| Formula | Symmetry | Functional | Volume [Å^3/atom] |
|---|---|---|---|
| Al2Mo3Nb3 | Pmm2, #25 | PBEsol | 15.9 |